Calculated properties

## Ga$_{2}$Al$_{2}$P$_{3}$Sb [#38], neutral Ga vacancy (next to 2 P and 2 Sb), 32-atom cell, from the pure elements
BLYP+D3(BJ) results
remark: doubtful: it includes the strain energy of another functional's geometry
E$_{form}$: 1.87 eV

## Hf$_{3}$Zr$_{3}$TaN$_{8}$ [#166], neutral Ta-on-Zr antisite defect, 30-atom cell, from the pure elements
DFT (PBEsol) results
E$_{form}$: 1.65 eV

## TaVO$_{5}$ (100) [#85], 10.2 Å film
DFT (r2SCAN) results
remark: doubtful: the cell's symmetry or starting geometry may have kept it from a lower structure
ionization potential: 7.48 eV

## Hg3ZnSe4 [I-42m], neutral Hg vacancy (site 2 of 2), 32-atom cell
rev-vdW-DF2 results
calculated energy of the lowest unoccupied state relative to the highest occupied state: 0.000 eV

## hexagonal gallium(II) sulfide, substitutional Ta impurity at the Ga site, 1 in 16
Hartree-Fock results
total spin magnetic moment of the cell: 2 μB
largest atomic spin magnetic moment: 1.185 μB

## CaIn$_{2}$Ir$_{4}$Sn$_{4}$, slab cut parallel to the (001) plane, about 14 Å thick (on the ordered crystal's own axes)
MS-B86bl results
E$_{vac}$ − E$_{F}$: 4.60 eV

## HfCrAl$_{4}$ [#51], substitutional Sc impurity at the Hf site, 25% Sc
DFT (PBEsol) results
unit-cell edge length a: 7.635 Å
unit-cell edge length b: 3.919 Å
c-axis length: 6.564 Å
mean distance between the dopant and its 13 nearest neighbours: 3.076 Å
change in average atomic volume: 0.692 %

## NaAuSe$_{2}$ [#14], neutral Au vacancy, 32-atom cell, from the pure elements
hybrid DFT (HSE06) results
remark: doubtful: it includes the strain energy of another functional's geometry
E$_{form}$: 1.92 eV